Calculations on trigonal TaTi5C4Si2 [P-3m1] with DFT (LDA) yield a near-Fermi-level density of states (DOS, window half-width ≈ 0.4 eV) of 0.306 states/eV per atom.
Calculations on rhombohedral SbCl3 (antimony trichloride) [R-3] (pressure: 1 GPa) with optB88-vdW yield a directionally averaged hole effective mass (harmonic mean) of 2.115 m_e.